{"formula": "NiMn₂P₃O₁₂", "sg": "C2, No. 5", "xc": "r2SCAN+U", "NN P–O separation [angstrom]": 1.50, "NN Mn–O separation [angstrom]": 1.84, "NN Ni–O separation [angstrom]": 2.05}
{"formula": "NaNpF6", "sg": "Fm-3m", "xc": "r2SCAN shifted to the HSE06 gap", "static refractive index n(0)": 1.41, "ε_∞": 1.99, "n at 589 nm": 1.42, "Abbe value": 50, "direct absorption onset at α = 1 μm⁻¹ [eV]": 6.42, "calculated optical absorption onset relative to E_g [eV]": 2.92}
{"formula": "AlGaAuCa", "sg": "C2/m, No. 12", "xc": "DFT (r2SCAN)", "Im ε_inter at ħω = 3 eV": 15, "Im ε_inter at ħω = 5 eV": 5.2}
{"formula": "Sn₉Pd₂Sr₃", "sg": "Immm, No. 71", "xc": "DFT (r2SCAN)", "avg. Bader charge (Sr) [e]": 1.35, "avg. Bader charge (Pd) [e]": -0.72, "avg. Bader charge (Sn) [e]": -0.29}